CaTiO3 perovskite, (001) film clamped to the lattice of SrRuO3, space group Pmn21, pseudocubic axes a ≤ b, single domain at 0 K and fixed strain
functional: DFT-LDA
remark: the same calculation in r2SCAN+rVV10 missed its lab check; the cell is polar, so this may be a frozen ferroelectric's response; r2SCAN+rVV10 overestimates undoped CaTiO3's permittivity
smallest principal component of the static permittivity tensor: 53.8
middle eigenvalue of the static dielectric tensor: 60.6
ε_static (largest eigenvalue): 72.6